* monoclinic LaCl2I [P21/m]: MACE-MPA-0 (machine-learned potential) Hill shear modulus 15.02 GPa, E_VRH 37.93 GPa, maximum zone-centre phonon frequency ω_max of the modelled cell 213.4 cm-1, Poisson's ratio (Hill) 0.263, longitudinal wave speed c_L in a polycrystal 3.224 km/s, speed of sound (shear waves, polycrystal) 1.828 km/s
* monoclinic ordered Ba0.5Sr0.5C2 [Cm], superlattice period 1 + 1: PET-OMat-S+D3(BJ) (machine-learned potential) Hill shear modulus 11.14 GPa, E_VRH 30.88 GPa, maximum zone-centre phonon frequency ω_max of the modelled cell 1866 cm-1, Poisson's ratio (Hill) 0.386, longitudinal wave speed c_L in a polycrystal 4.080 km/s, speed of sound (shear waves, polycrystal) 1.760 km/s